Calculated properties

Formula & Case & Method & Remark & Initial-state Si 2p binding-energy shift from the perfect crystal (one atom 3.8 Å from the defect's centre) [eV] & Initial-state C 1s binding-energy shift from the perfect crystal (one atom 4.0 Å from the defect's centre) [eV] & Initial-state C 1s binding-energy shift from the perfect crystal (mean over 2 atoms 4.1 Å from the defect's centre) [eV] \\
\hline
4H-SiC & Cl_C-Mg_Si complex, 4H, q = +1, sites: C (4 Si at 1.89 Å) and Si (4 C at 1.89–1.90 Å) & r²SCAN & such values missed their lab check & -0.03 & 0.72 & 0.74 \\